compound  space group  system  theory  E_form [eV]
rhombohedral V3MoO6  R3  neutral Mo monovacancy, Mo-rich  r²SCAN  1.36
AgIn3As2S2  P-4m2  neutral Ag vacancy, Ag-rich  r2SCAN+rVV10  0.94
rhombohedral Cu3Ir3S8  R-3m  neutral Cu monovacancy, Cu-rich  r²SCAN  1.48
stannite Cu2CdSnSe4  I-42m  neutral Se monovacancy, Se-rich  r²SCAN  1.88